First-principles data

Formula; Symmetry; Theory; Shortest Sb nearest-neighbor distance [angstrom]
Sb2SeTe2; C2/m; PBE+D3(BJ); 2.675